Q: What does transition-state theory on r²SCAN+rVV10 give for the reaction C3H9Si* + H2O → C3H10OSi + H* at a full inhibitor layer of (dimethylamino)trimethylsilane (bound by SiMe3(NMe2) + H* → SiC3H9* + C2H7N; 2.0 per nm²) on β-Si3N4(0001) with mixed OH/NH termination (6.0 and 6.0 groups per nm², respectively) (1.50 nm² slab cell, gas phase at 10 Pa) (remark: this method missed its lab check on layers' densities and losses; the slab has a lower form)?
A: The Arrhenius activation energy of the reaction from the adsorbed state (250 °C) is 1.47 eV, the log10 of the prefactor of the reaction from the adsorbed state in s⁻¹ (250 °C) is 11.7, the log10 of the rate constant of the reaction from the adsorbed state in s⁻¹ (250 °C) is -2.4, the log10 of the reverse rate constant in s⁻¹ (250 °C) is -1.4, the Arrhenius activation energy of desorption of the gaseous product (250 °C) is 0.74 eV and the log10 of the prefactor of desorption of the gaseous product in s⁻¹ (250 °C) is 17.3.